DFT results

Calculations on vanadium incorporated on the In sublattice in bixbyite indium sesquioxide (space group Ia-3) (charge +1, spin 1/2, on the In site with 6 O at a mean 2.19 Å, about C2 symmetry, nucleus: In with 6 O at 2.11 to 2.38 Å, 3.39 Å from the atom with the most spin, mean of 2 alike) with DD-PBE0 on HSE06 geometries yield a NQCC of ¹¹⁵In of -109 MHz and a ∫(ρ↑ − ρ↓) dV over the atom's Voronoi cell of 0.001 electrons.